DFT results

| Crystal | Symmetry | System | Method | Remark | Result |
|---|---|---|---|---|---|
| Cl/Si(100)-(2×1) (two Cl per dimer, one on each atom) | - | one impact of a neutral 25 eV Ar atom, incident along the normal, aimed at a point 0.1 Å from the middle of the widest gap between the top atoms, on a line that passes 1.90 Å from Si 1.2 Å below the top and 0.15 Å from Si 2.5 Å below the top, slab at 0 K, depths below the host's highest atom, negative above it | r2SCAN molecular dynamics | one trajectory, not a mean | kinetic energy of the target slab 1.2 fs into the simulation 0.00 eV; kinetic energy of the target slab 7.1 fs into the simulation 0.00 eV; kinetic energy of the target slab 13 fs into the simulation 0.00 eV; kinetic energy of the target slab 19 fs into the simulation 0.02 eV; kinetic energy of the target slab 25.1 fs into the simulation 0.10 eV; kinetic energy of the target slab 31.2 fs into the simulation 0.25 eV |
| second transition state in the aqueous cleavage of the Zr-N bond of Zr(OH)3-NH2 (a cluster model of the oxidised surface of a nitride of Zr) by HCl | - | 3 further explicit waters, etchant at 1 mol/L, its parts already together, a path on which the metal first binds the new group; at this point: Zr-N breaks | B3LYP-D4/C-PCM | - | Zr–N distance to the leaving group 3.206 Å; abs(ν<sub>imag</sub>) 86 cm-1 |
| gas-phase dissociative ionization e⁻ + SiCl(NMe2) → Si(NMe2)⁺ + Cl + 2 e⁻ | - | - | PBE0-D3(BJ)//ωB97X-D3(BJ) | not checked against measurements | thermochemical threshold E<sub>th</sub>(0 K) 10.99 eV |
| gas-phase dissociation InCl3(OMe2) → InCl3 + Me2O | - | - | ωB97M-V//ωB97X-D3(BJ) | not checked against measurements | bond dissociation energy (BDE) at 0 K 1.04 eV |
| appearance of F⁺ from gaseous TaHF<sub>4</sub> under electron impact (co-products: TaHF<sub>3</sub> + 2 e⁻) | - | - | B2GP-PLYP-D3(BJ)//ωB97X-D3(BJ) | not checked against measurements | thermochemical threshold E<sub>th</sub>(0 K) 23.45 eV |
| tetragonal intermetallic Al<sub>3</sub>Hf | I4/mmm | anti-site disordering, D022 structure, long-range order parameter 0.75, where 1 is ordered and 0 random | DFT-PBEsol | - | shortest Hf–Hf distance 2.89 Å; minimum interatomic distance r<sub>min</sub> for Hf-Al pairs 2.70 Å; shortest Al–Al distance 2.59 Å |
| rhombohedral ZnInGaO<sub>4</sub> (indium gallium zinc oxide) | R3m | As<sub>Ga</sub> center, ordered model, neutral, 1e20 defects/cm³ | HSE06 (partly with r2SCAN force constants) + T-matrix and Boltzmann transport | the same calculation in r2SCAN missed its lab check; the real, disordered material conducts heat much less well | in-plane (⊥ c) lattice thermal conductivity at 300 K 18.6 W m-1 K-1; lattice thermal conductivity along the c axis at 300 K 14.8 W m-1 K-1 |
| bare TiN(100) | - | reaction CHO2* → H* + CO2 at a full inhibitor layer of HCOOH (bound by HCOOH → CHO2* + ½ H2; 5.6 per nm²), 1.78 nm² cell | optB88-vdW//r2SCAN+rVV10 | r2SCAN+rVV10 missed its lab check on layers' densities and losses; a higher saddle may lie on the way | E<sub>a</sub> 2.08 eV |